Simulation summary

formula  space group  system  functional  remark  surface energy per unit area [J/m2]
Mg3ZnAl3Ge2  P-62m  (10-10)-oriented surface, 5.8 Å thick film  vdW-DF-cx  doubtful: it includes the strain energy of another functional's geometry  1.02
HgSbAs  P3m1  (11-20)-oriented surface, 21.8 Å thick film  hybrid DFT (HSE06)  doubtful: it includes the strain energy of another functional's geometry  0.13
Sr3PdP4  Immm  (0 1 0)-oriented surface, 13.6 Å thick film  SevenNet-0 (machine-learned potential)  -  0.60
AgInHfS3  Cmcm  (110) surface, 10.5 Å film  BLYP  doubtful: it includes the strain energy of another functional's geometry  0.28
SrGeN2  P2_1/c  (0 0 1)-oriented surface, 7.9 Å thick film  DFT (PBEsol)  -  1.23
Ni2MnGa  I4/mmm  (100) surface, 3.7 Å film  WC  doubtful: it includes the strain energy of another functional's geometry  2.24
Co2Pt2Ni3  R3m  (11-20) surface, 5.2 Å film  EAM (force field)  -  2.40
Nb2CSi  P6_3/mmc  (11-20)-oriented surface, 8.0 Å thick film  DFT (PBEsol)  -  2.73
WRh3Al2  P4/mmm  (101) surface, 11.0 Å film  vdW-DF-cx  doubtful: it includes the strain energy of another functional's geometry  2.98
SrAg2S2  P-3m1  (0001)-oriented surface, 13.8 Å thick film  LAK  doubtful: it includes the strain energy of another functional's geometry  0.39
Ru2GeSi  Fm-3m  (110) surface, 4.2 Å film  r2SCAN+SOC  -  1.63
GaAlS2Se  Cm  (010) surface, 7.5 Å film  WC  doubtful: it includes the strain energy of another functional's geometry  0.42
Nb2SC MAX phase  P63/mmc  (11-20) surface, 8.2 Å film  PET-OMat-S (machine-learned potential)  -  1.88
Zr2AuAg  P4mm  (1 1 0)-oriented surface, 4.9 Å thick film  DFT (PBEsol)  -  1.60
Y3RhNi  P2_1/m  (0 1 0)-oriented surface, 5.9 Å thick film  DFT-LDA  doubtful: it includes the strain energy of another functional's geometry  1.50
WIr3  Pmmn  (1 0 0)-oriented surface, 8.7 Å thick film  r2SCAN+SOC  doubtful: it includes the strain energy of another functional's geometry  2.80
AuAgCuIn  P3m1  (11-20)-oriented surface, 8.9 Å thick film  DFT (r2SCAN)  -  0.61
CsRbCaCl4  I4mm  (1 0 0)-oriented surface, 8.0 Å thick film  DFT (r2SCAN)  -  0.20
BaGa2Si2  Cmcm  (110) surface, 11.9 Å film  hybrid DFT (HSE06)  doubtful: it includes the strain energy of another functional's geometry  0.87
Sc2Ti2CBi2  I4/mmm  (0 0 1)-oriented surface, 14.9 Å thick film  DFT (r2SCAN)  -  0.51
marcasite-type NiSe2  Pnnm  (0 0 1)-oriented surface, 9.1 Å thick film  hybrid DFT (HSE06)  doubtful: it includes the strain energy of another functional's geometry  0.36
Ba2As  I4/mmm  (1 0 0)-oriented surface, 12.3 Å thick film  DFT (PBEsol)  -  0.44
Hf2Ni2Ga  P4/mbm  (1 0 1)-oriented surface, 11.8 Å thick film  SevenNet-0 (machine-learned potential)  -  1.83
NbGe2  P6_422  (0001)-oriented surface, 6.8 Å thick film  hybrid DFT (HSE06)  doubtful: it includes the strain energy of another functional's geometry  2.09
RhPd5  P4/mmm  (101) surface, 5.3 Å film  DFT (r2SCAN)  -  1.88
BaGeP2  I-42d  (1 1 0)-oriented surface, 15.2 Å thick film  HISS  doubtful: it includes the strain energy of another functional's geometry  0.50
Au2Cu  P-62m  (10-10)-oriented surface, 13.0 Å thick film  EAM (force field)  -  1.33
InGa3AsSb3  Cm  (0 1 0)-oriented surface, 11.0 Å thick film  hybrid DFT (HSE06)  doubtful: it includes the strain energy of another functional's geometry  0.30
EuPdP  P6_3/mmc  (11-20)-oriented surface, 4.1 Å thick film  DFT (r2SCAN)  -  1.25
Y5SnSe4  I4/m  (1 0 0)-oriented surface, 4.6 Å thick film  HISS  doubtful: it includes the strain energy of another functional's geometry  0.88
TiMo2NbC4  C2/m  (0 1 0)-oriented surface, 4.6 Å thick film  DFT (PBEsol)  -  3.25
Sc2Sb  P4/nmm  (1 0 1)-oriented surface, 14.7 Å thick film  DFT-LDA  doubtful: it includes the strain energy of another functional's geometry  1.61